Task: estimate the DFT (r2SCAN) result for Ni2PdPt3 (space group P4/mmm, no. 123) (remark: metallic, and in good metals electrons carry most of the heat).
Answer: bulk over shear modulus 2.51, longitudinal sound speed 4.66 km/s, transverse sound speed 2.38 km/s, mean sound speed 2.66 km/s, Debye temperature 331 K and minimum lattice thermal conductivity 0.91 W/(m K)

Task: estimate the DFT (r2SCAN) result for Li2Sn(OH)6·2H2O (space group P21/c, no. 14).
Answer: bulk over shear modulus 1.89, longitudinal sound speed 4.84 km/s, transverse sound speed 2.69 km/s, mean sound speed 3.00 km/s, Debye temperature 443 K and minimum lattice thermal conductivity 1.4 W/(m K)

Q: What does DFT (r2SCAN) give for Zr4IrBi2 (space group I4/mcm) (remark: metallic, and in good metals electrons carry most of the heat)?
A: The bulk over shear modulus is 1.74, the longitudinal sound speed is 4.04 km/s, the transverse sound speed is 2.31 km/s, the mean sound speed is 2.56 km/s, the Debye temperature is 264 K and the minimum lattice thermal conductivity is 0.58 W/(m K).

Q: What does DFT (r2SCAN) give for Pd8SnAs2 (space group P-1, no. 2) (remark: metallic, and in good metals electrons carry most of the heat)?
A: The bulk over shear modulus is 3.91, the longitudinal sound speed is 4.44 km/s, the transverse sound speed is 1.94 km/s, the mean sound speed is 2.19 km/s, the Debye temperature is 259 K and the minimum lattice thermal conductivity is 0.73 W/(m K).

Q: What does DFT (r2SCAN) give for Mg6IrPt2 (space group P-3m1) (remark: metallic, and in good metals electrons carry most of the heat)?
A: The bulk over shear modulus is 2.86, the longitudinal sound speed is 3.98 km/s, the transverse sound speed is 1.94 km/s, the mean sound speed is 2.18 km/s, the Debye temperature is 254 K and the minimum lattice thermal conductivity is 0.67 W/(m K).

Task: estimate the DFT (r2SCAN) result for DyZnIn (space group P63/mmc, no. 194) (remark: metallic, and in good metals electrons carry most of the heat).
Answer: bulk over shear modulus 1.42, longitudinal sound speed 4.07 km/s, transverse sound speed 2.45 km/s, mean sound speed 2.71 km/s, Debye temperature 287 K and minimum lattice thermal conductivity 0.63 W/(m K)

Task: estimate the DFT (r2SCAN) result for GdSF (gadolinium fluorosulfide) (space group P4/nmm, no. 129).
Answer: bulk over shear modulus 1.92, longitudinal sound speed 5.25 km/s, transverse sound speed 2.91 km/s, mean sound speed 3.24 km/s, Debye temperature 377 K and minimum lattice thermal conductivity 0.94 W/(m K)

Task: estimate the DFT (r2SCAN) result for CrNiRhPt (space group Pmmm, no. 47) (remark: metallic, and in good metals electrons carry most of the heat).
Answer: bulk over shear modulus 1.82, longitudinal sound speed 5.36 km/s, transverse sound speed 3.02 km/s, mean sound speed 3.36 km/s, Debye temperature 422 K and minimum lattice thermal conductivity 1.1 W/(m K)

Q: What does DFT (r2SCAN) give for NiRhPtAl (space group I-4m2, no. 119) (remark: metallic, and in good metals electrons carry most of the heat)?
A: The bulk over shear modulus is 2.49, the longitudinal sound speed is 5.27 km/s, the transverse sound speed is 2.69 km/s, the mean sound speed is 3.02 km/s, the Debye temperature is 379 K and the minimum lattice thermal conductivity is 1.1 W/(m K).

Q: What does DFT (r2SCAN) give for LaP2 (lanthanum diphosphide) (space group Cc, no. 9)?
A: The bulk over shear modulus is 1.66, the longitudinal sound speed is 5.17 km/s, the transverse sound speed is 2.99 km/s, the mean sound speed is 3.31 km/s, the Debye temperature is 346 K and the minimum lattice thermal conductivity is 0.76 W/(m K).

Task: estimate the DFT (r2SCAN) result for MgCoSb (space group P4/nmm, no. 129) (remark: metallic, and in good metals electrons carry most of the heat).
Answer: bulk over shear modulus 1.81, longitudinal sound speed 4.70 km/s, transverse sound speed 2.65 km/s, mean sound speed 2.95 km/s, Debye temperature 334 K and minimum lattice thermal conductivity 0.81 W/(m K)

Q: What does DFT (r2SCAN) give for Hf4Ir7Si6 (space group Im-3m) (remark: metallic, and in good metals electrons carry most of the heat)?
A: The bulk over shear modulus is 2.02, the longitudinal sound speed is 5.23 km/s, the transverse sound speed is 2.86 km/s, the mean sound speed is 3.19 km/s, the Debye temperature is 383 K and the minimum lattice thermal conductivity is 0.99 W/(m K).